First-principles data

- Pb2Zn2TeSe3 (No. 42): LDA effective mass of electrons 0.27 m₀
- GdScO3 (Pmm2): GGA-PBE effective mass of electrons 0.71 m₀
- Ge3Si13 (No. 8), uniaxial [100] strain of +1%: GGA-PBE (remark: doubtful) effective mass of electrons 0.30 m₀
- TiSn2SiO8 (No. 35): r²SCAN effective mass of electrons 1.51 m₀
- NaLiS2 (No. 156): GGA-PBEsol effective mass of electrons 0.50 m₀
- GaAlP2 (No. 156), uniaxial [0001] strain of -0.5%: GLLB-SC effective mass of electrons 0.30 m₀
- WMoS2Se2 (No. 6): GFN1-xTB (tight binding) (remark: doubtful: it relaxed to a cell whose proportions differ from the given one's by over 8%) effective mass of electrons 0.86 m₀
- h-boron nitride, external pressure of 2 GPa: GGA-PBE effective mass of electrons 0.45 m₀
- TiSi2O6 (No. 21), ε_biax = -1.5% in the (001) plane: GGA-PBE (remark: doubtful) effective mass of electrons 3.28 m₀
- trigonal potassium germanium fluoride: GGA-PBEsol effective mass of electrons 0.66 m₀
- AgBS2 (I-42d): GGA-PBE effective mass of electrons 0.38 m₀
- wurtzite magnesium monoxide, shear strain of +3.6% between the [1-100] and [0001] directions: PBEsol+D3 effective mass of electrons 0.32 m₀
- BST 50/50 (No. 123), at the lattice parameters of BaSrHf2O6: GLLB-SC (remark: doubtful) effective mass of electrons 0.90 m₀
- hafnium(IV) chloride (No. 13), uniaxial [001] strain of -1%: LDA (remark: doubtful: the differences between the cells may be largely numerical noise or rounding) effective mass of electrons 2.47 m₀
- Pb2SnTiO6 (No. 44): GGA-PBEsol (remark: doubtful) effective mass of electrons 0.38 m₀
- orthorhombic LaScO3 (Pnma): GGA-PBEsol effective mass of electrons 1.23 m₀
- YScInN3 (No. 44): LDA effective mass of electrons 0.39 m₀
- SrCaTi2O6 (No. 121): r²SCAN (remark: doubtful) effective mass of electrons 0.85 m₀
- GeSiO4 (C2/m), at 1.5 GPa: vdW-DF-cx effective mass of electrons 0.38 m₀
- CdMnTi2O6 (No. 146): LDA effective mass of electrons 2.05 m₀
- In4AlSbAs4 (No. 8): r²SCAN effective mass of electrons 0.03 m₀
- ScAl3N4 (No. 156): LDA effective mass of electrons 0.92 m₀
- PbGe3Si2N8 (C2): mBJ effective mass of electrons 0.31 m₀
- γ-tellurium(IV) oxide, uniaxial [100] strain of +1.6%: GGA-PBE effective mass of electrons 0.73 m₀